triclinic AlF6NaSn (space group P1) / PBEsol (remark: doubtful) / a: 5.032 Å
tetragonal CaO8V2Zr (space group I-4m2) / DD-r2SCANH+SOC / calculated bandgap: 4.84 eV
rhombohedral KSSeY (space group R3m) / PBEsol (remark: without LO-TO splitting) / highest-frequency Γ mode without LO–TO splitting: 255 cm^-1
monoclinic ordered Hf0.25Zr0.75O2 (space group Pm) / r2SCAN+D3(BJ) / me*: 1.11 m0